Simulation summary

diamond-cubic Ge [Fd-3m], La on Ge's site
functional: r²SCAN with HSE06 band edges
remark: further charges may be stable
unpaired electrons (charge +1): 0.00
unpaired electrons (charge 0): 1

B1 CaSe, substitutional Na on the Ca site, growth conditions giving the lowest defect formation energy
functional: r²SCAN+rVV10 with HSE06 band edges
remark: further charges may be stable
formation energy with Fermi level at valence band top (charge +1): 1.82 eV
formation energy with Fermi level at valence band top (charge 0): 0.87 eV
formation energy with Fermi level at valence band top (charge -1): 1.13 eV

wurtzite AlN, substitutional La on the Al site
functional: r²SCAN with HSE06 band edges
remark: further charges may be stable
unpaired electrons (charge +1): 1
unpaired electrons (charge 0): 0.00

SrMg<sub>2</sub>Sb<sub>2</sub> [P-3m1, no. 164]
functional: r²SCAN+rVV10
energy of formation: -0.93 eV/atom

In<sub>2</sub>SnTe [I-42d, no. 122], (101) surface, outermost layer half a plane of In, subsurface Te, from the bulk band edges
functional: r²SCAN+rVV10
electron affinity: 4.55 eV

Ba<sub>5</sub>(PO<sub>4</sub>)<sub>3</sub>F [P6<sub>3</sub>/m, no. 176], (11-20) surface, outermost layer half a plane of Ba<sub>4</sub>F<sub>2</sub>, subsurface O
functional: r2SCAN meta-GGA
surface energy: 0.74 J/m2

PtB [R-3m, no. 166], (10-11) surface, outermost layer Pt, subsurface B
functional: r2SCAN meta-GGA
outer atoms move out from slab middle (Pt): -0.26 Å

Cs<sub>3</sub>NpO<sub>4</sub>(OH)<sub>2</sub>·3H<sub>2</sub>O [C2/c, no. 15], (100) surface, outermost layer half a plane of CsO, subsurface H
functional: r2SCAN meta-GGA
tensile surface stress averaged over directions: 0.3 N/m

LiPrO2 [P21/c], C on O's site, site 4e at 0.41 0.24 0.98
functional: HSE06 hybrid DFT
remark: further charges may be stable; 4f levels left out
transition level above valence band (0/-1): 2.70 eV
transition level below conduction band (0/-1): 2.26 eV
transition level above valence band (-1/-2): 3.34 eV
transition level below conduction band (-1/-2): 1.61 eV

RbZr2(PO4)3 [R-3c], interstitial Zr
functional: DD-RSH-CAM
remark: further charges may be stable
transition level above valence band (+1/0): 7.94 eV
transition level below conduction band (+1/0): 1.01 eV

YAgTe<sub>2</sub> [P-42<sub>1</sub>m, no. 113], (101) surface, outermost layer Te, subsurface AgTe
functional: r²SCAN+rVV10
surface energy: 0.62 J/m2

Pt<sub>3</sub>Se<sub>4</sub> [R-3m, no. 166]
functional: r²SCAN+rVV10
energy of formation: -0.39 eV/atom

Zr<sub>2</sub>Ta<sub>3</sub>Ir [P6<sub>3</sub>/mmc, no. 194], (10-11) surface, outermost layer half a plane of Ir, subsurface Ta
functional: r2SCAN meta-GGA
work function: 3.59 eV

InSe<sub>3</sub> [P1, no. 1], substitutional F on the Se site, Wyckoff site 1a, (x, y, z) = (0.56, 0.9, 0.86), atomic chemical potentials minimizing the defect formation energy
functional: r²SCAN+rVV10 with HSE06 band edges
formation energy with Fermi level in mid gap: 0.91 eV

Al<sub>2</sub>Si<sub>4</sub>O<sub>10</sub>(O<sub>2</sub>) [P-1, no. 2], (001) surface, outermost layer 2 O, subsurface O, from the bulk band edges
functional: r²SCAN+rVV10
ionization energy: 7.50 eV

KAsF<sub>6</sub> [R-3m, no. 166], substitutional Ge on the As site
functional: r²SCAN with HSE06 band edges
remark: further charges may be stable
unpaired electrons (charge 0): 1
unpaired electrons (charge -1): 0.00